Calculated properties

| Formula | Symmetry | Case | Method | Remark | Result |
|---|---|---|---|---|---|
| gaseous ZnMePh | - | name: methyl(phenyl)zinc | ωB97M-V//ωB97X-D3(BJ) | not checked against measurements; the ion is at best metastable | adiabatic electron affinity -0.31 eV; vertical photodetachment energy of the anion 0.46 eV |
| O3 adsorbed on amorphous Si3N4 with 4.3 NH2 and 4.3 NH per nm² | - | coverage 0.86 per nm², reacted: split into O2 (unbound) and O (on Si), 1 O-O bond opened | RPBE-D3//r²SCAN+rVV10 | not checked against measurements; one small patch, and a learned potential made the glass; the surface is metastable, as it has a lower form; other products may be lower | energy of reactive adsorption from the gas phase, negative for exothermic adsorption -1.77 eV |
| thermal atomic layer deposition of molybdenum on Mo(110) from Mo(ethylbenzene)2 with H2O2 as the co-reactant | - | doses: 10 Pa for 2 s then 100 Pa for 10 s, with 5 s purges, PhEt: ethylbenzene | a mean-field microkinetic model on r²SCAN+rVV10//rev-vdW-DF2 (worse than guessing on published processes) | this model missed its lab check; the model has no sink for the precursor's carbon, so any that stays limits growth; saturation is unsure, as dense layers rebuild the surface; self-limited growth, with solid MoO2 favoured | net Mo GPC at 400 °C 1.0 atoms/nm² |
| Bi_W in free-standing monolayer 2H-WSe2 | - | - | r²SCAN+rVV10 with spin–orbit coupling | such values missed their lab check | E(+/0) - E_VBM -0.14 eV; E_CBM - E(+/0) 1.55 eV; (+1/0) transition level referenced to vacuum -5.23 eV; E(0/-) - E_VBM 0.69 eV; E_CBM - E(0/-) 0.73 eV; (0/-1) transition level referenced to vacuum -4.40 eV |
| amorphous In-Zn-O with In:Zn = 2:1 | - | Zn atom (bonded to 4 O; 3.45 Å from the defect) at an O vacancy (charge 0; the missing O was bonded to 2 In and 2 Zn; nearest metals In at 1.7 Å, Zn at 2.2 Å, In at 2.4 Å, Zn at 2.6 Å and Zn at 3.3 Å) | r²SCAN | not checked against measurements; a learned potential made the glass; with the core hole its sign may differ | initial-state ΔBE(Zn 1s) vs. the Zn mean in the defect-free film -0.10 eV; ΔEB(Zn 1s, initial state) with respect to the same site in the defect-free cell -0.01 eV |
| Si-O scission by HF with H3PO4 (aqueous, SiO2 modeled as the cluster SiF3-OSiH3) | - | reactants plus 3 explicit H2O, preformed etchant complex conc. 1 M, associative mechanism | ωB97M-V/SMD//B3LYP-D4 | this method missed its lab check | relative electronic energy of intermediate 3 (adduct, separated reactants as zero) -75.1 kJ/mol; electronic energy of the fourth transition state relative to the separated reactants (Si-O breaks and H transfer) -39.6 kJ/mol; electronic energy of the product complex relative to the isolated reactants -48.7 kJ/mol |
| gas-phase reaction Zr(NMe2)3(Me-amd) → Zr(NMe2)2(Me-amd) + NMe2 | - | Me-amd: N,N'-dimethylacetamidinato | ωB97M(2)//PBE0-D3(BJ) | not checked against measurements | bond-breaking enthalpy at 298 K 359.0 kJ/mol |
| amorphous Al2O3 with 7.2 OH per nm² | - | reaction O-H* + MoOF4 → O-MoOF3* + HF at a full inhibitor layer of aniline (bound by aniline + OH* → C6H6N* + H2O; 4.5 per nm²), 1.11 nm² cell, gas at 10 Pa | transition-state theory on optB88-vdW//r²SCAN+rVV10 | not checked against measurements; from a constrained structure, not a true saddle; one patch of a glass that a learned potential made; the slab has a lower form; the true top may be higher; with estimated vibrations | log10 of the surface reaction rate constant relative to the adsorbed state, k in s⁻¹, T = 400 °C -3.7 |
| AlH2(CH3)(ads) → AlH(CH3)(ads) + H(ads) on Al-terminated Al3Ti(110) | - | - | r²SCAN+rVV10//rev-vdW-DF2 | the same calculation in rev-vdW-DF2 missed its lab check | activation energy from the adsorbed reactant 0.43 eV; TS energy vs. gas-phase reactant -1.78 eV |
| an extra Li atom in amorphous LaAlO3 | - | charge +1, Fermi level at mid-gap, mean over cells' lowest sites | r²SCAN+rVV10 on r²SCAN geometries | not checked against measurements; a learned potential made the glass | solution energy referenced to bulk Li -1.88 eV; solution energy referenced to the isolated Li atom -3.50 eV |
| low-density a-InGaZnO4 (ρ = 5.24 g/cm³) | - | O atom (bonded to 1 In and 2 Ga; 2.81 Å from the defect) at interstitial H (charge -1; as H on metal; nearest metals Ga at 1.6 Å, Zn at 3.1 Å, Zn at 3.2 Å, Ga at 3.2 Å and Zn at 3.3 Å) | HSE06 on r²SCAN geometries | such values missed their lab check; a learned potential made the glass; usually not the lowest form at this charge | ¹⁷O QCC (C_Q) 5.08 MHz |
| gas-phase ion-pair dissociation e⁻ + CHF=CF → C2HF⁺ + F⁻ + e⁻ | - | parent molecule: 1,2-difluorovinyl radical | PBE0-D3(BJ)//ωB97X-D3(BJ) | not checked against measurements | thermodynamic threshold (T = 0 K) 10.29 eV |
| solid Rh(C8H12)(C7H7O) (C8H12 has SMILES CC1=C(C)C(C)=C1C, C7H7O has SMILES CC([O-])=C1C=CC=C1) | - | molecular crystal, space group P-1, Z = 2 in the primitive cell, hypothetical structure based on the Co analogue | r²SCAN-D4//rev-vdW-DF2 | the same calculation in rev-vdW-DF2 missed its lab check on differences between like compounds | electronic sublimation energy (no vibrational corrections) 103.7 kJ/mol; ΔH_sub(298 K) estimated as ΔE_static − 2RT 98.8 kJ/mol; static sublimation energy (D4 dispersion term only) 62.6 kJ/mol |
| monoclinic ZrO2 | P21/c | La on Zr's site, charge 0, spin 1/2, about C1 symmetry, nucleus: Zr with 7 O at 2.03 to 2.47 Å, 2.05 Å from the atom with the most spin | PBEsol on HSE06 geometries | a lower, rearranged state exists; the isotropic part lacks core polarization | ⁹¹Zr dipolar hyperfine term T (A∥ = a_iso + 2T) 0.60 MHz |
| beta-Ga2O3 | C2/m | Cr on Ga's site, on the Ga site with 4 O neighbours at a mean 1.84 Å, net spin 0 μB at charge +3 and 1 μB at charge +2 | HSE06 | such barriers missed their lab check, and real ones can be far lower | height of the crossing point above the initial-state minimum in the configuration coordinate diagram, electron capture at q = +3 1.65 eV; non-radiative electron-capture barrier by Marcus theory, starting from charge state +3 1.64 eV |
| third transition state in the aqueous cleavage of the In-O bond of In(OH)2(H2O)-OSi(OH)3 (a cluster model of a silicate of In) by HF | - | 3 further explicit waters, etchant at 1 mol/L, a path on which the metal first binds the new group; at this point: In-O breaks | ωB97M-V/SMD//B3LYP-D4 | - | bond order (Wiberg) of the In–O linkage to the departing fragment 0.07; central In atomic charge (IAO) 1.63 e; charge of the departing O atom in the intrinsic atomic orbital basis -0.90 e |